Calculated properties

According to DFT (r2SCAN), actinium iodide (P6₃/m) (remark: doubtful) has a hole mass (harmonic mean over directions) of 0.765 m_e.

According to rev-vdW-DF2, scheelite hafnium germanate (biaxial ε∥ = +1.5%, (001) plane) (remark: doubtful) has a hole mass (harmonic mean over directions) of 4.755 m_e.

At the GLLB-SC level, Sn2GeSeTe2 (P3m1) (+0.5% biaxial strain in the (0001) plane) shows a hole mass (harmonic mean over directions) of 0.086 m_e.

According to LAK, Ga1 In1 Te4 Zn1 (C2) has a hole mass (harmonic mean over directions) of 0.272 m_e.